Calculated properties

a-Si3N4 surface bearing 4.3 NH2 groups and 4.3 NH groups per nm², reaction Mo(CO)6 → MoC6O6(NH2)* (in which the surface's Si-N bond parts, with what it took from the surface in brackets) at a full inhibitor layer of acetic acid (bound by AcOH + NH2* → C2H3O2* + NH3; 4.3 per nm²), less one molecule per cell,, 1.16 nm² cell by r²SCAN+rVV10 (remark: one patch of a glass that a learned potential made; the slab has a lower form) => O–Si distance of the forming or breaking bond in the activated complex 2.13 angstrom, C–N distance of the forming or breaking bond in the activated complex 1.47 angstrom, Si–N distance of the forming or breaking bond in the activated complex 1.97 angstrom
gaseous InMe(OMe), name: methoxo(methyl)indium by ωB97M-V//ωB97X-D3(BJ) => In(5s) character of the attached electron's orbital at the anion's equilibrium geometry 34 %, In(5p) character of the attached electron's orbital at the anion's equilibrium geometry 30 %, C(2p) character of the attached electron's orbital at the anion's equilibrium geometry 23 %, weight of the relaxed anion's excess-electron orbital outside the span of the occupied free-atom shells 5 %, root-mean-square radius of the excess electron's orbital at the optimized anion geometry 2.2 angstrom
clean Ir(111) surface, Cl atom (bonded to Hf) of intact adsorbed HfCl4, coverage 0.98 per nm² by r²SCAN ΔSCF on r²SCAN+rVV10 geometries (remark: its lab check passed, but had no case like this; a charge-transfer final state, so the main line may lie higher) => chlorine 2p3/2 electron binding energy below the Fermi level after calibration against a single experimental peak 198.17 eV
bare Ru(0001) surface, ordered monolayer of the carboxylic acid C5H10O2 (R-COOH → RCOO* + ½ H2, R = butyl) by optB88-vdW on rev-vdW-DF2 geometries (remark: not checked against measurements; a small difference, which magnifies errors) => ΔE per added molecule (3.97 → 4.54 molecules/nm², ΔE < 0 favorable) -2.9 eV, ΔE per added molecule (4.54 → 5.29 molecules/nm², ΔE < 0 favorable) -0.9 eV